DFT results

crystal	symmetry	case	theory	result
Zr2PdNi	P4/mmm	-	GGA-PBEsol	elastic constant C13 152.2 GPa; elastic constant C33 165.1 GPa; elastic constant C44 22.49 GPa; Poisson's ratio (Hill average) 0.457
Na3V6N11	P4bm	at 4 GPa	MACE-MPA-0 (machine-learned potential)	volume 13 Å³ per atom